Simulation summary

MoCo₃Si₃Ge (space group #1) by rMS-RPBEl (remark: doubtful: it includes the strain energy of another functional's geometry) -> E_f -0.31 eV/atom